First-principles data

[PBEsol] polar orthorhombic (Pca21) Hf0.5Zr0.5O2 with Y on 12.5% of the cation sites and compensating vacancies on 3.12% of the O sites, (001) thin film under 0% epitaxial strain, equal biaxial, one Hf14Zr14Y4O62 SQS supercell, single-domain, Cartesian 1 along the longest lattice vector of the polar cell, 3 along +P with fluorite as the zero of polarization (remark: not checked against measurements): piezoelectric tensor element e33 = -0.65 C m⁻², piezoelectric tensor element e31 = 0.15 C m⁻², piezoelectric tensor element e32 = -1.01 C m⁻², piezoelectric tensor element e15 = 0.24 C m⁻², piezoelectric tensor element e24 = 0.74 C m⁻²
[DD-PBE0] fluorine interstitial (F_i) in amorphous In-Zn oxide with In:Zn = 2:1, fluoride site at q = -1, F–In bond lengths 2.08 and 2.10 Å, Fermi level at the CBM, referenced to ½F2 (remark: a learned potential made the glass; not checked against measurements; one site in one model): formation energy in charge state -1 = -2.85 eV
[RPBE] Ru substituting for Al at the coincidence interface of RuAl(110) with Ta-terminated WC-type TaN(0001), one antisite atom per 1.51 nm², matched at 6:10 surface cells, rotated by 24.7°, TaN strained by 1.6% and -0.5% (remark: the same calculation in r2SCAN missed its lab check; an idealized interface, with no sites tried inside the TaN; the conductor would break within itself first): Rice–Wang cohesion change ΔW_sep per antisite atom on the TaN fracture surface (negative means embrittling, positive means strengthening) = 1.37 eV
[rev-vdW-DF2//r2SCAN+rVV10] (100) crystal plane of beta-phase ZrF4, as a surface, reaction Zr(hfac)3* + F* + Hhfac(g) → Zr(hfac)4* + HF(g) at a top Zr atom (originally bonded to 6 F), lateral cell area of 1.54 nm² (remark: not checked against measurements; a state may be metastable; crowded by its periodic images): energy of reaction for ligand uptake = 0.60 eV
[HSE06] 4H-carborundum, complex of O in an interstitial position and interstitial C, 4H polytype, charge +1, spin 1/2, about Cs symmetry, nucleus: C with 4 Si at 1.79 to 1.91 Å, 2.85 Å from the atom with the most spin, mean of 2 alike: principal ¹³C hyperfine coupling constant of smallest magnitude = 20.8 MHz, middle principal component of the carbon-13 HFC tensor (ordered by magnitude) = 21.3 MHz, largest-magnitude principal component of the carbon-13 HFC tensor = 30.5 MHz, core-polarization contribution to the ¹³C isotropic hyperfine coupling constant = -2.71 MHz
[r2SCAN] Os2Al3-type Ru2Al3(110) under a thin melt-quenched SiO2 layer, layer of 39 atoms per nm², mean of 2 samples, 155 Å² surface cell (remark: a learned potential made the layer): mean Al-O bond length between added atoms and substrate = 1.88 Å, mean Al-Si bond length between added atoms and substrate = 2.77 Å, mean Ru-O bond length between added atoms and substrate = 2.28 Å, mean Ru-Si bond length between added atoms and substrate = 2.38 Å
[r2SCAN] amorphous In-Ga-Zn-O (In:Ga:Zn = 2:1:1), O atom (bonded to 3 In and 1 Ga; 3.65 Å from the defect) at an O vacancy (charge +2; the missing O was bonded to 3 In; nearest metals In at 2.2 Å, In at 2.5 Å, Ga at 2.7 Å, Zn at 2.7 Å and Zn at 2.8 Å) (remark: not checked against measurements; a learned potential made the glass; includes a lasting rearrangement of the glass; without the cell's charged background, about 0.2 eV higher per unit of positive charge; with the core hole its sign may differ): O 1s BE shift (initial state only) vs. mean O BE of the defect-free film = 0.80 eV, change in the atom's initial-state O 1s binding energy on introducing the defect = 0.18 eV
[LAK on r2SCAN geometries] amorphous InGaZnO4 with a low mass density of 4.75 g cm⁻³, O atom (bonded to 1 In and 2 Ga; 3.09 Å from the defect) at an O vacancy holding one H (charge -1; as H on metal; the missing O was bonded to 1 Ga and 3 Zn; nearest metals Ga at 1.7 Å, Zn at 1.8 Å, Zn at 2.1 Å, Ga at 3.7 Å and In at 3.7 Å) (remark: such values missed their lab check; a learned potential made the glass; it may ionize in a larger cell; metals trap two of the electrons, and in HSE06 such forms are almost never as stable as charge +1): ¹⁷O quadrupole coupling C_Q (eQV_zz/h) = 4.19 MHz